FeNiP(101) surface (P4/nmm, tetragonal) by r2SCAN => surface energy σ 1.50 J/m2
LiCu3Zr2O6 (P63/mcm), (0001) surface by r2SCAN => surface energy σ 1.06 J/m2
RhIrSb(210) surface (Pnma, orthorhombic) by r2SCAN => surface energy σ 1.23 J/m2
LaCo2B2 (I4/mmm), (103) surface, no spin by r2SCAN+rVV10 => surface energy σ 2.19 J/m2
Ir6BeGa4Al (C2/m), (40-1) surface by r2SCAN => surface energy σ 1.77 J/m2
La4Sc4AsSe10Br(100) surface (P1, triclinic) by r2SCAN => surface energy σ 0.61 J/m2
ZnReSiO2N2(101) surface (P-4m2, tetragonal) by r2SCAN (remark: may be polar) => surface energy σ 1.82 J/m2
MoC(112) surface (P42mc, tetragonal) by r2SCAN => surface energy σ 3.50 J/m2
Fe5Co4(107) surface (I4/mmm, tetragonal) by r2SCAN => surface energy σ 2.77 J/m2
t-Fe3B(321) surface (I-4, tetragonal) by r2SCAN => surface energy σ 2.60 J/m2
MgBe2(PO4)2 (C2/c), (10-2) surface by r2SCAN => surface energy σ 0.60 J/m2
BiCdO2Br(001) surface (Amm2, orthorhombic) by r2SCAN+D4 => surface energy σ 0.47 J/m2
NbPtAl(010) surface (Imma, orthorhombic) by r2SCAN => surface energy σ 2.40 J/m2
AgAl3 (P63/mmc), (10-11) surface by r2SCAN+rVV10 => surface energy σ 0.69 J/m2
Hf2PtN(001) surface (Cmcm, orthorhombic) by r2SCAN => surface energy σ 1.92 J/m2
NaAlSiSe4 (I-4), (101) surface by r2SCAN => surface energy σ 0.41 J/m2